r2SCAN predicts that SrAlSbO4 [Pccn] has a magnetic moment of 0.00 μB per atom. r2SCAN predicts that La2CuSiN4 [P1] has a magnetic moment of 0.00 μB per atom. r2SCAN gives ordered K$_{1.5}$Na$_{0.5}$NpO$_3$ [C2/m, monoclinic] a magnetic moment of 0.00 μB per atom. r2SCAN gives CrCoIrPdPtZn3 [P-4m2] a magnetic moment of 0.00 μB per atom.